Simulation summary

a-InGaZnO4 cooled at a rate of 3 × 10¹² K/s, O atom (bonded to 1 In, 1 Ga and 2 Zn; 2.91 Å from the defect) at an O vacancy holding two H (charge +2; as one H on metal and a hydroxyl; the missing O was bonded to 1 In, 1 Ga and 1 Zn; nearest metals In at 2.0 Å, Ga at 2.0 Å, Zn at 2.5 Å, Zn at 2.9 Å and Ga at 2.9 Å) | r²SCAN (remark: not checked against measurements; a learned potential made the glass; without the cell's charged background, about 0.2 eV higher per unit of positive charge; with the core hole its sign may differ) | initial-state O 1s binding-energy shift (relative to its element's mean in the defect-free film) 0.41 eV | initial-state O 1s binding-energy shift (relative to the same atom without the defect) 0.08 eV
amorphous In-Ga-Zn oxide (In:Ga:Zn = 1:4:1), O atom (bonded to 2 Ga and 1 Zn; 3.73 Å from the defect) at an O vacancy (charge 0; the missing O was bonded to 1 In and 1 Ga; nearest metals Ga at 1.6 Å, In at 1.7 Å, Ga at 2.8 Å, Zn at 3.0 Å and Ga at 3.7 Å) | r²SCAN (remark: not checked against measurements; a learned potential made the glass; with the core hole its sign may differ) | initial-state O 1s binding-energy shift (relative to its element's mean in the defect-free film) 0.20 eV | initial-state O 1s binding-energy shift (relative to the same atom without the defect) 0.11 eV
amorphous In-Zn-O with In:Zn = 1:3, O atom (bonded to 1 In and 2 Zn; to 1 In and 3 Zn without the defect; 3.29 Å from the defect) at interstitial H (charge -1; as a hydroxyl; nearest metals Zn at 2.3 Å, Zn at 2.3 Å, Zn at 2.4 Å, Zn at 2.5 Å and Zn at 2.7 Å) | r²SCAN (remark: not checked against measurements; a learned potential made the glass; it may ionize in a larger cell; metals trap two of the electrons, and in HSE06 such forms are almost never as stable as charge +1; includes a lasting rearrangement of the glass; without the cell's charged background, about 0.2 eV higher per unit of positive charge; with the core hole its sign may differ) | initial-state O 1s binding-energy shift (relative to its element's mean in the defect-free film) -0.48 eV | initial-state O 1s binding-energy shift (relative to the same atom without the defect) -0.42 eV
amorphous indium gallium zinc oxide with an atomic ratio of In:Ga:Zn = 5:1:3, O atom (bonded to 2 In, 1 Ga and 1 Zn; 3.82 Å from the defect) at an O vacancy (charge +2; the missing O was bonded to 3 In and 1 Zn; nearest metals In at 2.3 Å, In at 2.3 Å, Zn at 2.6 Å, In at 2.6 Å and In at 3.7 Å) | r²SCAN (remark: not checked against measurements; a learned potential made the glass; without the cell's charged background, about 0.2 eV higher per unit of positive charge; with the core hole its sign may differ) | initial-state O 1s binding-energy shift (relative to its element's mean in the defect-free film) 0.62 eV | initial-state O 1s binding-energy shift (relative to the same atom without the defect) -0.01 eV